Calculated properties

We ran DFT-HSE06 on a C interstitial in monoclinic ZrO2 (space group P21/c) (charge -1, spin 1/2, about C1 symmetry, nucleus: O with 4 Zr at 2.13 to 2.34 Å, 2.62 Å from the atom with the most spin) (remark: this charge is never the stable one) and found that its ¹⁷O hyperfine coupling (Axx + Ayy + Azz)/3 is -4.96 MHz, its ¹⁷O dipolar hyperfine coupling T (A∥ = a_iso + 2T) is -2.98 MHz, its eQV_zz/h at the ¹⁷O nucleus is -0.58 MHz, its asymmetry parameter of the electric-field-gradient (EFG) tensor is 0.67, its ∫(ρ↑ − ρ↓) dV over the atom's Voronoi cell is 0.020 electrons and its Ns↑ − Ns↓ in the atom's PAW sphere is 0.001 electrons. When Ga replacing Si neighboring N replacing O in α-quartz SiO2 (charge -1, spin 1/2, about C1 symmetry, nucleus: O with 2 Si at 1.60 to 1.63 Å, 2.81 Å from the atom with the most spin) is calculated with DFT-HSE06, the ¹⁷O hyperfine coupling (Axx + Ayy + Azz)/3 is 1.41 MHz, the ¹⁷O dipolar hyperfine coupling T (A∥ = a_iso + 2T) is -1.16 MHz, the eQV_zz/h at the ¹⁷O nucleus is -5.33 MHz, the asymmetry parameter of the electric-field-gradient (EFG) tensor is 0.12, the ∫(ρ↑ − ρ↓) dV over the atom's Voronoi cell is 0.005 electrons and the local p-channel spin population (PAW-sphere projection) is 0.004 electrons.